Calculated properties

Q: What does DFT (r2SCAN) give for an O atom (bonded to 2 In and 1 Ga; 3.41 Å from the defect) at interstitial H (charge -1; as a hydroxyl; nearest metals In at 2.7 Å, In at 2.8 Å, In at 2.8 Å, Ga at 2.8 Å and Ga at 2.9 Å) in InGaZnO4 (amorphous, low density, 4.75 g/cm³) (remark: such values missed their lab check; a learned potential made the glass; it may ionize in a larger cell; metals trap two of the electrons, and in HSE06 such forms are almost never as stable as charge +1; includes a lasting rearrangement of the glass; the sign means little, as η is near 1)?
A: The quadrupole coupling C_Q of ¹⁷O is 4.13 MHz and the field-gradient asymmetry η is 0.97.